Calculated properties

| Crystal | Space group | Method | Result |
|---|---|---|---|
| zirconium nickel phosphide (ZrNi₂P₂) | I4/mmm, No. 139 | r2SCAN | Ni quadrupolar coupling magnitude 6.26 MHz; highest Ni NQR frequency 3.13 MHz; principal component of the electric field gradient at the phosphorus site 5.83 ×10²¹ V/m²; P quadrupolar asymmetry parameter ηQ 0.00 |
| barium manganese palladium arsenide (BaMnPdAs₂) | I-4m2, No. 119 | r2SCAN | Mn quadrupolar coupling magnitude 19.5 MHz; highest Mn NQR frequency 5.60 MHz; principal component of the electric field gradient at the arsenic site -8.50 ×10²¹ V/m²; As quadrupolar asymmetry parameter ηQ 0.46; As quadrupolar coupling magnitude 63.9 MHz; highest As NQR frequency 33.1 MHz |